Simulation summary

Q: What does GGA-PBEsol give for LiCaAs (No. 187) (remark: doubtful: the gap is so narrow that the bands may be inverted)?
A: The CBM effective mass is 0.59 m_0.

Task: estimate the MS2 result for Al4C2SSe (No. 82).
Answer: CBM effective mass 0.32 m_0